ωB97X-D3(BJ) gives the post-reactive complex in the gas-phase reaction of HfF4 with HBr to give HfBrF3 and HF (total electron spin 0) a scissile Hf–F bond distance of 2.42 angstrom, a Mayer bond order of the Hf–F bond broken in the reaction of 0.22, a scissile H–Br bond distance of 2.41 angstrom, a Mayer bond order of the H–Br bond broken in the reaction of 0.07, a Hf–Br separation for the bond created by the reaction of 2.55 angstrom and a Mayer bond order of the new Hf–Br bond made by the reaction of 0.88.